Computed values

We ran DFT (r2SCAN) on elpasolite Cs2NaBiBr6 and found that its volume is 37.7 Å³ per atom.
We ran HSE06+D3 on rhombohedral YSbO3 (R-3) and found that its volume is 17.1 Å³ per atom.